Ni2Se [R-3m] | r²SCAN+rVV10 | ΔEf: -0.10 eV per atom
Cu3PS4 [P-43m] | HSEsol | ΔEf: -0.39 eV per atom
Li4Pt3O8 [C2/m] | r2SCAN | ΔEf: -1.27 eV per atom
BaCuVSe4 [Ama2] | r²SCAN+rVV10 | ΔEf: -1.10 eV per atom
Cs2MgH4 [I4/mmm] | r2SCAN | ΔEf: -0.33 eV per atom
Mn2Co2Ga3 [I4/mmm] | r2SCAN | ΔEf: -0.16 eV per atom
Cs2Pd [Pnma] | PBE | ΔEf: 0.06 eV per atom
PrRu2B2 [Fddd] | PBE | ΔEf: -0.48 eV per atom
NaRu3IrO8 [Cm] | r2SCAN | ΔEf: -1.15 eV per atom
Mg5PdO4 [R-3m] | PBE | ΔEf: -2.19 eV per atom
tetragonal PbSnF4 | PBE | ΔEf: -2.28 eV per atom
ThMnCo4 [P-6m2] | r2SCAN | ΔEf: -0.09 eV per atom
Li2MnFeO4 [C2/c] | r²SCAN+U | ΔEf: -2.03 eV per atom
LiYSe2 [I41/amd] | r2SCAN | ΔEf: -1.95 eV per atom
Tl4HgTe3 [Iba2] | r²SCAN+rVV10 | ΔEf: -0.29 eV per atom
Cs3AsO4 [I-42m] | PBE | ΔEf: -1.62 eV per atom; vs measured: Cs3AsO4 (phase not stated): formation enthalpy = -2.1616 eV/atom (298.15 K)
CoNiPd2 [I4/mmm] | r2SCAN | ΔEf: 0.06 eV per atom
Al3RhO6 [R-3], nonmagnetic calculation | r²SCAN+rVV10 | ΔEf: -2.71 eV per atom
AlZrTaO6 [Fdd2] | PBE | ΔEf: -3.04 eV per atom
Cs3CuFeO4 [C2/c] | r2SCAN | ΔEf: -1.41 eV per atom
Lu2NbO5(OH) [P-1], no spin | r2SCAN | ΔEf: -3.16 eV per atom
PbPt2O4 [P-1] | r2SCAN | ΔEf: -0.86 eV per atom
MgAl2S4 [I-42d] | r2SCAN | ΔEf: -1.04 eV per atom
Ba3In2Sn2 [P42/mnm] | r2SCAN | ΔEf: -0.70 eV per atom
CaCrF4 [Fddd] | r²SCAN+U | ΔEf: -3.46 eV per atom
Ti2PtC [P63/mmc] | r2SCAN | ΔEf: -0.91 eV per atom
Li2Cu(CN)3 [P3m1] | r2SCAN | ΔEf: -0.13 eV per atom
V3Cr2C2H4 [I4/mmm] | PBE | ΔEf: -0.22 eV per atom
YPd2Be2 [I4/mmm] | r2SCAN | ΔEf: -0.60 eV per atom
CoBr2 [Pnnm] | r²SCAN+U | ΔEf: -0.63 eV per atom; vs measured: CoBr2 (P-3m1): formation enthalpy = -55 kcal/mol (298 K)
Sr2NbN3 [C2/c] | r2SCAN | ΔEf: -1.29 eV per atom
K2RhHfO6 [Fm-3m] | r2SCAN | ΔEf: -1.94 eV per atom